Calculated properties

formula; case; functional; remark; result
amorphous InGaZnO4 of low density (5.24 g/cm³); O atom (of those within 4 Å) whose 1s level changes most at an O vacancy (charge +2); LAK on r2SCAN geometries; "such values missed their lab check; a learned potential made the glass; some sites aren't minima in HSE06; most sites include a lasting rearrangement of the glass"; size of the quadrupole coupling C_Q of ¹⁷O (mean over the 4 sites where it's bonded to 2 In and 1 Zn) 4.46 MHz
In-Ga-Zn oxide (amorphous, 5:1:3 metal atomic ratio); hydroxyl's O at an O vacancy holding two H (charge +2); HSE06 on r2SCAN geometries; "such values missed their lab check; a learned potential made the glass; some sites include a lasting rearrangement of the glass"; "size of the quadrupole coupling C_Q of ¹⁷O (mean over 6 sites) 4.69 MHz; size of the quadrupole coupling C_Q of ¹⁷O (lowest of 6 sites) 3.10 MHz; size of the quadrupole coupling C_Q of ¹⁷O (highest of 6 sites) 5.93 MHz; scatter (1σ) of the size of the quadrupole coupling C_Q of ¹⁷O (over 6 sites) 0.95 MHz; size of the quadrupole coupling C_Q of ¹⁷O (mean over the 3 sites where it's bonded to 3 In) 4.56 MHz; size of the quadrupole coupling C_Q of ¹⁷O (mean over the 3 sites where it's bonded to 1 In and 2 Zn) 4.82 MHz"
amorphous In-Zn-O with In:Zn = 1:3; O atom (of those within 4 Å) whose 1s level changes most at an O vacancy (charge 0); LAK on r2SCAN geometries; "such values missed their lab check; a learned potential made the glass; most sites may ionize in a larger cell; some sites aren't minima in HSE06; some sites include a lasting rearrangement of the glass"; "size of the quadrupole coupling C_Q of ¹⁷O (mean over the 11 sites where it's bonded to 1 In and 3 Zn) 2.23 MHz; size of the quadrupole coupling C_Q of ¹⁷O (mean over the 7 sites where it's bonded to 4 Zn) 2.21 MHz"
amorphous Ga-Zn-O with Ga:Zn = 5:1; "hydroxyl's O at interstitial H (charge -1; with two electrons trapped on metals)"; DFT-r2SCAN; "such values missed their lab check; a learned potential made the glass; some sites may ionize in a larger cell; some sites aren't minima in HSE06; most sites include a lasting rearrangement of the glass"; size of the quadrupole coupling C_Q of ¹⁷O (mean over the 7 sites where it's bonded to 1 Ga and 1 Zn) 7.07 MHz